Computed values

Formula  Symmetry  Theory  Remark  net spin moment [μB/atom]
Fe3Ga3Ge2  P-1  r2SCAN  -  0.00
CoSeS  Pmn21  r2SCAN  -  0.33
La2Zn2Cl  R-3m  r2SCAN  the magnetic order is undecided  0.12
Na2Ti2O5  C2/m  r2SCAN  -  0.00
Ho2NiSi  P21/m  r2SCAN  4f moments left out  0.00
BaIn2Te2S2  C2  r2SCAN+rVV10  -  0.00
MnCoAl5  Cmcm  PBEsol  -  0.00
YPd4Al8  I4/mmm  BEEF-vdW  -  0.00
BaAs2P  C2  r2SCAN+rVV10  -  0.00
ordered Mg0.25Zn0.75S  I-42m  HSEsol  -  0.00
stannite Cu2CdSnSe4  I-42m  r2SCAN  -  0.00
MgNi3Ge2  P63/mmc  r2SCAN  -  0.00
ordered Zr0.5Ti1.5As  I4mm  r2SCAN  -  0.00
HfTaBeSi  P21/m  r2SCAN  -  0.00
W2FeB2  P4/mbm  r2SCAN  -  0.00
NaFeF4  P21/c  r2SCAN+U  -  0.00